DFT results

When InS (R3m) is calculated with r²SCAN, the calculated hydrostatic deformation potential of the gap (dE_g/dlnV) is 6.43 eV and the calculated direct-gap volume deformation potential a$_V$ is 4.80 eV. When MnZn$_2$ (P-62m) is calculated with r²SCAN, the mean Bader charge on manganese atoms is 0.42 e and the mean Bader charge on zinc atoms is -0.21 e. When Rb$_2$YP$_2$S$_7$ (C2) is calculated with r2SCAN with spin–orbit coupling, the energy separation of the spin-split valence bands is 4 meV and the conduction band spin-splitting energy is 2 meV. When Rb2Na2BaBi2 (R-3m) is calculated with r2SCAN+rVV10, the mean Bader charge on rubidium atoms is 0.67 e, the mean Bader charge on sodium atoms is 0.76 e, the mean Bader charge on barium atoms is 1.20 e and the mean Bader charge on bismuth atoms is -2.04 e. When Cs$_2$CuI$_3$ (C2/c) is calculated with r2SCAN+rVV10, the Cu–I nearest-neighbor distance is 2.52 angstrom and the Cs–I nearest-neighbor distance is 3.77 angstrom. We ran r2SCAN with spin–orbit coupling on GeCPH$_6$Cl$_3$ (P1) and found that its energy separation of the spin-split valence bands is 6 meV, its valence-band spin-splitting strength α$_v$ is 0.14 eV Å and its conduction band spin-splitting energy is 86 meV. We ran r²SCAN on Hf$_6$RuSn$_2$ (P-62m) and found that its free-carrier plasma frequency is 3.73 eV, its v$_F$,rms is 3.71 ×10⁵ m/s, its λ × ρ$_0$ is 14.9 ×10⁻¹⁶ Ω m², its minimum plasma frequency is 1.87 eV, its Drude plasma energy (maximum over directions) is 5.89 eV and its resistivity–mean free path product along the best axis is 6.64 ×10⁻¹⁶ Ω m². We ran r2SCAN+rVV10 on Na$_2$UPuSe$_4$ (P2/m) and found that its local magnetic moment on U is 2.53 μB and its local magnetic moment on Pu is 4.97 μB. When SrAg$_2$Sb$_2$ (P4/nmm) is calculated with r2SCAN+rVV10, the calculated energy gap including spin-orbit interaction is 0.00 eV. We ran r²SCAN on MgNi$_6$Al$_8$ (R-3) and found that its lightness (L*) is 72, its colour parameter a* is -2, its CIELAB b* is 6 and its metric chroma C*$_{ab}$ is 6. We ran r²SCAN on Sc$_{10}$In$_3$Te$_3$ (P-62m) and found that its magnetic moment per atom is 0.00 μB per atom. When Ga$_2$SbSe$_4$ (P4/nnc) is calculated with r2SCAN+rVV10, the conduction-band effective mass parallel to the ab plane is 0.75 m_0 and the effective mass of electrons along the crystallographic c axis is 0.43 m_0.